Calculated properties

Cr single atom on free-standing 1L 1H-MoS₂ with an opposite-face S divacancy at minimum separation, at 2% biaxial tensile strain
functional: HSE06+rVV10 on r2SCAN+rVV10 geometries
remark: the same calculation in r2SCAN+rVV10 missed its lab check; the top is a crossing of two electronic states
relative energy of the permeation transition state (reference: isolated atom): -0.25 eV
energy relative to an adatom on the pristine sheet at the transition state for passing through: 1.25 eV

one F atom on suspended 1H-WSe₂ monolayer with a closest-spaced top–bottom pair of Se vacancies
functional: rev-vdW-DF2 on r2SCAN+rVV10 geometries
remark: r2SCAN+rVV10 missed the one such barrier measured; bonds of the sheet break open; partly strain, at r2SCAN+rVV10's lattice constant
transition-state energy E_TS for penetration (isolated-atom reference): -1.96 eV
energy relative to ½ F₂ at the transition state for passing through: -0.78 eV
energy relative to an adatom on the pristine sheet, at the transition state for passing through: -0.02 eV

one Re atom on free-standing monolayer GaS with one S vacancy in the upper face
functional: rev-vdW-DF2 on r2SCAN+rVV10 geometries
remark: the same calculation in r2SCAN+rVV10 missed its lab check; the top is a crossing of two electronic states; the highest hop lies on one face, not in the crossing
relative energy of the permeation transition state (reference: isolated atom): -0.45 eV
energy relative to an adatom on the pristine sheet at the transition state for passing through: -0.18 eV

single selenium atom on a pristine suspended single-layer 1H-WS₂ membrane
functional: RPBE-D3(0) on r2SCAN+rVV10 geometries
remark: r2SCAN+rVV10 missed the one such barrier measured; bonds of the sheet break open; new bonds form within the sheet; partly strain, at r2SCAN+rVV10's lattice constant
transition-state energy E_TS for penetration (isolated-atom reference): 6.18 eV

one Ca atom on free-standing monolayer 1H-MoS2 with a 21.8° tilt boundary of pentagons and heptagons, with Mo-Mo bonds
functional: r2SCAN+rVV10
remark: this method missed its lab check; the saddle is unconfirmed
relative energy of the permeation transition state (reference: isolated atom): 0.42 eV
transition-state energy for passing through the sheet, relative to bulk Ca: 2.66 eV
energy relative to an adatom on the pristine sheet at the transition state for passing through: 2.18 eV

one H atom on free-standing monolayer h-BN with a Stone–Wales defect, the two faces of the relaxed defect are inequivalent, one labelled upper
functional: r2SCAN+rVV10
remark: r2SCAN+rVV10 missed the one such barrier measured; the atom heals the defect
transition-state energy E_TS for penetration (isolated-atom reference): 0.35 eV
energy relative to ½ H₂ at the transition state for passing through: 2.68 eV
energy relative to an adatom on the pristine sheet, at the transition state for passing through: 0.42 eV

one Fe atom on free-standing monolayer h-BN with a six-atom hole (one ring) whose 6 rim atoms each carry one H
functional: HSE06+rVV10 on r2SCAN+rVV10 geometries
remark: the same calculation in r2SCAN+rVV10 missed its lab check
relative energy of the permeation transition state (reference: isolated atom): 0.84 eV
energy relative to an adatom on the pristine sheet at the transition state for passing through: 0.83 eV